Simulation summary

We ran DFT-r2SCAN on the cubic CmAs(001) surface [No. 225] (11.6 Å slab) and found that its work function is 3.82 eV.
We ran DFT-PBEsol on the hexagonal Sb1 Sc2 Se1(11-20) surface [No. 187] (5.9 Å slab) and found that its work function is 3.90 eV.
When the tetragonal Mo4 Nb5(110) surface [No. 139] (13.6 Å slab) is calculated with DFT-r2SCAN, the work function is 4.54 eV.
When the (11-20) surface of Rh2NiAl4 [R-3m] (10.3 Å film) is calculated with DFT-HSE06, the work function is 4.75 eV.
When the orthorhombic Pt2 Ta1(010) surface [No. 71] (9.8 Å slab) is calculated with DFT-PBEsol, the work function is 4.87 eV.
When the tetragonal Cu1 Nb2 Ti1(110) surface [No. 99] (6.9 Å slab) is calculated with DFT-PBEsol, the work function is 4.44 eV.
When a (100) film of CaPdAuGa2 (about 8 Å thick (on the ordered crystal's own axes), with Cu for the outermost Au) is calculated with DFT-HSE06, the work function is 3.61 eV.
We ran HISS on a (10-10)-oriented film of Cs1 Mo3 Te3 (t ≈ 9 Å, outermost Cs atoms replaced with K) (remark: doubtful: the k-mesh, or the interpolation on it, may be too coarse) and found that its work function is 3.57 eV.
We ran DFT-r2SCAN on the trigonal Fe1 Pd1 Te2(11-20) surface [No. 164] (8.0 Å slab) and found that its work function is 4.86 eV.
We ran r²SCAN+SOC on the tetragonal iridium monoboride(100) surface [No. 129] (12.8 Å slab) and found that its work function is 5.06 eV.
We ran DFT-HSE06 on the cubic CmO2(110) surface [No. 225] (9.5 Å slab) (remark: doubtful) and found that its work function is 4.91 eV.
When the tetragonal Ag1 Ca1 Pd1 Si2(100) surface [No. 119] (4.2 Å slab) is calculated with DFT (LDA), the work function is 3.61 eV.
We ran DFT-HSE06 on the hexagonal mercury(10-11) surface [No. 194] (10.0 Å slab) and found that its work function is 4.10 eV. As measured, Hg (solid, R-3m) has a work function of 4.49 eV.
We ran HISS+SOC on the monoclinic Al2 C1 Fe2 La2(010) surface [No. 12] (4.2 Å slab) and found that its work function is 3.19 eV.
When a (10-10) film of Pd6InBi2 (about 13 Å thick (on the ordered crystal's own axes), with Zn for the outermost Pd) is calculated with DFT-r2SCAN, the work function is 4.13 eV.
We ran DFT-r2SCAN on the (001) surface of Nb3Ga2C [P4132] (8.8 Å film) and found that its work function is 3.88 eV.
We ran DFT-r2SCAN on the trigonal diniobium carbide(10-10) surface [No. 164] (13.5 Å slab) and found that its work function is 3.24 eV.
When the trigonal Mg1 Pt2 Si2 Sr1(10-10) surface [No. 164] (11.0 Å slab) is calculated with r²SCAN+D3(BJ)-ATM+SOC, the work function is 4.45 eV.
When a 2D form of rhombohedral Bi3 Se4 [No. 166] (1 ML) is calculated with rev-vdW-DF2 (remark: doubtful), the work function is 4.81 eV.
We ran r²SCAN+D3(BJ) on a 2D form of monoclinic Co1 Ta1 Te2 [No. 14] (1 ML) and found that its work function is 4.49 eV.
When a 2D form of monoclinic Hf1 Se1 Te1 [No. 6] (1 ML) is calculated with r²SCAN+rVV10+SOC, the work function is 4.89 eV.
We ran DFT-r2SCAN on the tetragonal As2 Ni4 Y1(001) surface [No. 136] (7.5 Å slab) and found that its work function is 4.29 eV.
We ran DFT-r2SCAN on a (110)-oriented film of Ag1 Au1 Sc1 (t ≈ 7 Å, outermost Ag atoms replaced with Cd) and found that its work function is 4.28 eV.
We ran DFT-PBEsol on the (110) surface of Pd5Zn4Al [P4/mmm] (4.4 Å film) and found that its work function is 4.68 eV.
We ran optB86b-vdW on the (010) surface of RuPtO4 [P21/c] (9.0 Å film) and found that its work function is 6.40 eV.
We ran DFT-PBEsol on a (101)-oriented film of Cr8 Mo1 (≈8-Å-thick layer, film plane {310} in the underlying cubic frame, outermost Cr exchanged for V) and found that its work function is 3.91 eV.
We ran DFT-HSE06 on the orthorhombic Al5 P1 Ru6(001) surface [No. 71] (18.8 Å slab) and found that its work function is 4.75 eV.
When the orthorhombic Mg1 Rh1 Zr1(010) surface [No. 62] (9.4 Å slab) is calculated with DFT-r2SCAN, the work function is 3.88 eV.
When the monoclinic Si4 Ti1 W1(100) surface [No. 12] (13.6 Å slab) is calculated with WC, the work function is 4.47 eV.
When the (001) surface of Ir2Ni [Pnma] (7.9 Å film) is calculated with DFT-r2SCAN, the work function is 5.10 eV.
We ran MGGAC on a (110)-oriented film of Mg1 Mo1 Ti2 (around 9 Å in thickness, indices relative to the ordered structure's axes) and found that its work function is 4.37 eV.
When a (001)-oriented film of Ca8 Mg2 Rh1 (roughly 13 angstroms thick, using the ordered phase's crystallographic axes, outermost calcium atoms replaced by strontium) is calculated with DFT-HSE06, the work function is 2.69 eV.